Task: estimate the r2SCAN+U result for orthorhombic Fe₄BiSbO₉ in Pmc2₁, no. 26.
Answer: formation energy with respect to competing phases 14 meV atom⁻¹

Q: What does r2SCAN+rVV10 give for L10 CdPd?
A: The formation enthalpy is -0.47 eV/atom.

Q: What does r2SCAN+U give for B8 MnO?
A: The density ρ is 5.45 g/cc.
Experiment gives MnO (Fm-3m) a density of 5.4 g/cm³ (given as specific gravity).

Task: estimate the DFT (r2SCAN) result for the tetragonal SrO₂(001) surface in I4/mmm, no. 139.
Answer: γ_surf 0.32 J/m2

Q: What does r2SCAN+rVV10 give for hexagonal Cr₃ScAs₃ in P6₃/mmc, no. 194?
A: The density ρ is 5.76 g/cc, the formation energy with respect to competing phases is 227 meV atom⁻¹, the E_coh is 3.99 eV/atom and the N(EF) is 0.57 per eV per atom.

Task: estimate the r2SCAN+U result for orthorhombic TiAgO₂ in Pmmn, no. 59.
Answer: volume 13.1 A^3/atom

Q: What does DFT (r2SCAN) give for the orthorhombic MnThSi₂(150) surface in Cmcm, no. 63?
A: The electron work function is 3.72 eV.

Task: estimate the r2SCAN+U result for triclinic Al₂NiO₅ in P-1, no. 2.
Answer: formation enthalpy -2.37 eV/atom